{"formula": "sapphire (aluminum(III) oxide)", "case": "defect pair of Ga at the Al position and Si at the Al position, charge 0, spin 1/2, about C3 symmetry, nucleus: Si with 6 O at 1.81 to 1.82 Å, part of the defect, 2.9 Å from the atom with the most spin", "xc": "PBEsol on HSE06 geometries", "remark": "this charge is never the stable one", "net spin on the atom (in its Voronoi cell) [electrons]": 0.000}
{"formula": "reactant complex of the gas-phase abstraction MoO2(acac)2 + CH3 → MoO2(CH3C(O)CHC(CH2)O)(acac) + CH4", "case": "doublet; acac: acetylacetonate", "xc": "ωB97M-V//ωB97X-D3(BJ)", "remark": "not checked against measurements", "enthalpy at 298 K relative to the separated reactants [kJ/mol]": -7.2}
{"formula": "amorphous mixed oxide of indium, gallium and zinc in the atomic proportions 1:3:2", "case": "O atom (bonded to 3 Ga and 1 Zn; 2.67 Å from the defect) at an O vacancy with one H 3.9 Å away (charge -1; as H on metal; the missing O was bonded to 1 Ga and 3 Zn; the metals nearest to the vacant site are Ga at 1.6 Å, Zn at 1.6 Å, Ga at 2.0 Å, Ga at 3.2 Å and Ga at 3.3 Å)", "xc": "r2SCAN", "remark": "such values missed their lab check; a learned potential made the glass; it may ionize in a larger cell; metals trap two of the electrons, and in HSE06 such forms are almost never as stable as charge +1", "quadrupole coupling C_Q of ¹⁷O [MHz]": -2.26, "field-gradient asymmetry η": 0.53}
{"formula": "gaseous TaOF", "case": "name: fluorooxotantalum", "xc": "B2GP-PLYP-D3(BJ)//ωB97X-D3(BJ)", "remark": "not checked against measurements; lacks much of the ion's spin-orbit lowering", "adiabatic electron affinity [eV]": 1.65}
{"formula": "bare AlN(10-10)", "case": "ordered monolayer of the carboxylic acid C12H22O2 (R-COOH → RCOO* + H*, R = undec-10-enyl, H* on a surface anion), 4.32 molecules per nm², 2 per cell", "xc": "r2SCAN+rVV10 on rev-vdW-DF2 geometries", "remark": "not checked against measurements", "reaction energy per molecule (from the uncoated surface and the gas, negative if favourable) [eV]": -4.97}
{"formula": "reaction Hf(N(CH3)2)Cp(NH)* → Hf(HN(CH3)2)CpN* on Hf/N-terminated HfN(100)", "xc": "rev-vdW-DF2", "remark": "this method puts whole depositions too far uphill", "reaction energy (each species adsorbed separately) [eV]": 2.09}
{"formula": "planar-constrained hexagonal h-AlN with 16.7% of the cations replaced by Mg and 16.7% by Hf", "case": "clamped to the wurtzite phase's (0001) plane at +1% biaxial strain, one quasi-random Al32Mg8Hf8N48 cell", "xc": "HSE06 on r2SCAN+rVV10 geometries", "remark": "not checked against measurements", "highest filled level relative to the wurtzite film's (aligned at the anions) [eV]": 0.78, "lowest empty level relative to the wurtzite film's (aligned at the anions) [eV]": -0.67}
{"formula": "4H-carborundum", "case": "defect pair of a C-on-Si antisite defect and Mg at the Si position, 4H polytype, charge 0, spin 1, on the hexagonal site of Si and the quasi-cubic site of Si, about C1 symmetry", "xc": "DD-PBE0 on HSE06 geometries", "remark": "the ground state is unsure", "net spin on all the C atoms [electrons]": 1.86, "net spin on all the Mg atoms [electrons]": 0.05, "net spin on all the Si atoms [electrons]": 0.09}
{"formula": "titanium monosilicide", "sg": "Pnma, No. 62", "case": "Cd hopping between interstitial positions, axes b < c < a", "xc": "RPBE on r2SCAN geometries", "remark": "not checked against measurements", "migration barrier (in all three dimensions) [eV]": 2.18, "solution energy at the highest saddle (against bulk Cd) [eV]": 7.75, "energy of the true interstitial above the lowest form, where it takes a host atom's site [eV]": 1.06, "migration barrier as a true interstitial, never resting on a host atom's site [eV]": 1.23}
{"formula": "the aqueous cleavage of the Si-Si bond of Si(SiH3)2F-SiH3 (a cluster model of silicon) by HF with H3O⁺", "case": "3 further explicit waters, etchant at 1 mol/L, its parts already together, associative path", "xc": "ωB97M-V/SMD//B3LYP-D4", "remark": "this method missed its lab check", "Gibbs energy barrier at 25 °C (largest rise from the reactants or any minimum reached first) [kJ/mol]": 126.4, "log10 of the Eyring rate per bond in s⁻¹ (25 °C, 1 mol/L of preassociated etchant)": -9.4}
{"formula": "amorphous In-Zn oxide (In:Zn = 5:1)", "case": "O atom (bonded to 3 In and 1 Zn; 3.86 Å from the defect) at an O vacancy (charge +2; the missing O was bonded to 4 In; nearest metals In at 2.3 Å, In at 2.7 Å, In at 2.7 Å, In at 2.8 Å and In at 3.4 Å)", "xc": "r2SCAN", "remark": "such values missed their lab check; a learned potential made the glass", "quadrupole coupling C_Q of ¹⁷O [MHz]": 2.53, "field-gradient asymmetry η": 0.41}
{"formula": "F on O's site in amorphous In-Ga-Zn oxide (In:Ga:Zn = 4:2:3)", "case": "mean over sites", "xc": "DD-PBE0", "remark": "a learned potential made the glass; not checked against measurements; a lower hop is often missed; one hop doesn't show how mobile it is", "lowest single-hop barrier (charge +1, F moves to another place) [eV]": 1.68}